rVV10 predicts that Ga2TeS in P63mc has a C13 of 12.69 GPa, a C33 of 39.84 GPa, a C44 of 7.36 GPa and a Poisson's ratio (Hill) of 0.282.